{"compound": "Si dangling bond (backed by two N and one O) near the interface of SiO2 on Si3N4", "system": "0.7 Å into the amorphous Si3N4 from interface 2, total charge +1, reaction: Si-H → bare Si + H on a nearby anion", "method": "r2SCAN + harmonic transition-state theory", "remark": "one path at one site in one model; only H's modes are counted; no tunnelling; not checked against measurements", "deuterium kinetic isotope effect (kH/kD) for the backward reaction at 125 °C": 4.2, "deuterium kinetic isotope effect (kH/kD) for the backward reaction at 400 °C": 2.5}